First-principles data

Q: What does B3LYP-D4/C-PCM with no outer waters give for [Sr(C4H4O6)(OH)(H2O)5]− in water (distorted pentagonal bipyramidal, singlet, ligand bound by 1 carboxyl O, protonated at alcohol O ×2; ligand, in any protonation state: L-tartrate)?
A: The highest harmonic wavenumber is 3847 cm-1.

Q: What does B3LYP-D4/C-PCM with no outer waters give for [Hf(C2O4)3(H2O)2]²⁻ dissolved in water (square antiprismatic, singlet, ligand bound by 6 carboxyl O; ligand, in any protonation state: oxalate)?
A: The highest harmonic wavenumber is 3822 cm-1.

Q: What does B3LYP-D4/C-PCM with no outer waters give for [Mo(H3SiO4)(H2O)5]²⁺ in aqueous solution (octahedral, quartet, ligand bound by 1 O, protonated at O ×3; ligand, in any protonation state: silicate)?
A: The highest harmonic wavenumber is 3808 cm-1.

Q: What does B3LYP-D4/C-PCM with no outer waters give for aqueous-phase [Fe(C2H7O7P2)(H2O)5]+ (octahedral, quintet, ligand bound by 1 phosphoryl O, protonated at alcohol O and phosphoryl O ×3; ligand, in any protonation state: 1-hydroxyethane-1,1-diphosphonate)?
A: The highest harmonic wavenumber is 3833 cm-1.

Task: estimate the B3LYP-D4/C-PCM with no outer waters result for [Ge(C2H3NO2)(OH)3]− in water (trigonal bipyramidal, singlet, ligand bound by 1 O on N and 1 carbonyl O; ligand, in any protonation state: acetohydroxamate).
Answer: highest harmonic wavenumber 3806 cm-1

Q: What does B3LYP-D4/C-PCM with no outer waters give for [Co(C3H4N2)3(H2O)3]²⁺ in aqueous solution (octahedral, quartet, ligand bound by 3 ring N, protonated at ring N ×3; ligand, in any protonation state: imidazole)?
A: The highest harmonic wavenumber is 3837 cm-1.